DFT results

| Compound | Case | Theory | Remark | Thermochemical onset at 0 K [eV] |
|---|---|---|---|---|
| gas-phase ion-pair formation e⁻ + ZrMeCl → ZrMe⁺ + Cl⁻ + e⁻ | - | CCSD(T)//ωB97X-D3(BJ) | not checked against measurements; a ground state's spin is unsure | 7.84 |
| gas-phase dissociative ionization e⁻ + InCpMe → InCp + CH3⁺ + 2 e⁻ | - | ωB97M-V//ωB97X-D3(BJ) | not checked against measurements | 9.94 |
| Br⁻ production from gas-phase BrCl by electron attachment with Cl atom loss | - | CCSD(T)//ωB97X-D3(BJ) | not checked against measurements | -1.14 |
| gas-phase ion-pair formation e⁻ + ZnH(vinyl) → ZnH⁺ + C2H3⁻ + e⁻ | - | ωB97M-V//ωB97X-D3(BJ) | not checked against measurements | 10.58 |
| formation of the AlBr2(CO)⁺/Br⁻ ion pair in electron collisions with free AlBr3(CO) molecules | - | r2SCAN-D4//ωB97X-D3(BJ) | not checked against measurements | 7.93 |
| VO⁻ formation by electron attachment to gas-phase V(O)H with loss of a neutral hydrogen atom | - | B2GP-PLYP-D3(BJ)//ωB97X-D3(BJ) | not checked against measurements; spin-contaminated | 1.43 |
| gas-phase ion-pair formation e⁻ + CH2SiMe3 → CH3Si(CH2)CH3⁺ + CH3⁻ + e⁻ | parent molecule: trimethylsilylmethyl radical | PBE0-D3(BJ)//ωB97X-D3(BJ) | not checked against measurements | 10.00 |
| the gas-phase dissociative electron attachment e⁻ + WF2Cl4 → WF2Cl3⁻ + Cl | - | ωB97M-V//ωB97X-D3(BJ) | not checked against measurements; far from the other functionals | -1.01 |
| gas-phase dissociative ionization e⁻ + Al(NMe3) → Al⁺ + NMe3 + 2 e⁻ | - | CCSD(T)//ωB97X-D3(BJ) | not checked against measurements | 6.63 |
| gas-phase dissociative electron attachment e⁻ + Ir(CO)(CNMe) → Ir(CNMe)⁻ + CO | CNMe: methyl isocyanide | PBE0-D3(BJ)//ωB97X-D3(BJ) | not checked against measurements; includes a large, rough spin-orbit shift | 1.63 |
| the gas-phase dissociative ionization e⁻ + SeHI → SeH + I⁺ + 2 e⁻ | - | CCSD(T)//ωB97X-D3(BJ) | not checked against measurements | 11.91 |
| the gas-phase ion-pair formation e⁻ + [NbCl5]2 → NbCl5⁺ + NbCl5⁻ + e⁻ | - | r2SCAN-D4//ωB97X-D3(BJ) | not checked against measurements | 7.53 |
| gas-phase electron-impact dissociative ionization e + BH(AsH3) → BH⁺ + AsH3 + 2e | - | ωB97M-V//ωB97X-D3(BJ) | not checked against measurements; a ground state's spin is unsure; a species has a lower, rearranged form; the neutral has a lower form | 9.90 |
| the gas-phase dissociative ionization e⁻ + AlH(NH3) → AlH⁺ + NH3 + 2 e⁻ | - | B2GP-PLYP-D3(BJ)//ωB97X-D3(BJ) | not checked against measurements | 8.60 |
| e + CrH → Cr+ + H- + e (ion-pair production, gas phase) | - | B2GP-PLYP-D3(BJ)//ωB97X-D3(BJ) | not checked against measurements | 8.38 |
| gas-phase dissociative ionization e⁻ + SnH2(PMe3) → SnH2⁺ (as loosely held pieces) + PMe3 + 2 e⁻ | - | B2GP-PLYP-D3(BJ)//ωB97X-D3(BJ) | not checked against measurements | 8.89 |
| gas-phase dissociative ionization e⁻ + triaz → CH3CHNNNCH(CH3)2⁺ + CH3 + 2 e⁻ | parent molecule: the neutral radical of the 1,3-diisopropyltriazenido ligand | ωB97M-V//ωB97X-D3(BJ) | not checked against measurements | 9.23 |
| the gas-phase dissociative electron attachment e⁻ + Cu(OMe) → Cu + OCH3⁻ | - | B2GP-PLYP-D3(BJ)//ωB97X-D3(BJ) | not checked against measurements | 1.00 |
| gas-phase dissociative ionization e⁻ + MoO2Et → MoO2 + C2H5⁺ + 2 e⁻ | - | PBE0-D3(BJ)//ωB97X-D3(BJ) | not checked against measurements | 11.23 |
| gas-phase dissociative ionization e⁻ + SiCl3(OiPr) → SiCl2(OiPr) + Cl⁺ + 2 e⁻ | - | PBE0-D3(BJ)//ωB97X-D3(BJ) | not checked against measurements | 17.67 |
| gas-phase ion-pair formation e⁻ + Ga(allyl)Me → GaMe⁺ + allyl⁻ + e⁻ | - | CCSD(T)//ωB97X-D3(BJ) | not checked against measurements | 8.20 |
| the gas-phase dissociative ionization e⁻ + mmp → CH3OCH2C(CH3)2⁺ + O + 2 e⁻ | parent molecule: 1-methoxy-2-methyl-2-propoxyl radical | CCSD(T)//ωB97X-D3(BJ) | not checked against measurements | 10.66 |
| the gas-phase dissociative electron attachment e⁻ + NbF2Cl3 → NbFCl3⁻ + F | - | ωB97M-V//ωB97X-D3(BJ) | not checked against measurements | 2.23 |
| the gas-phase dissociative electron attachment e⁻ + FeF(CO)3 → Fe(CO)3 + F⁻ | - | B2GP-PLYP-D3(BJ)//ωB97X-D3(BJ) | not checked against measurements; a ground state's spin is unsure; spin-contaminated | 0.55 |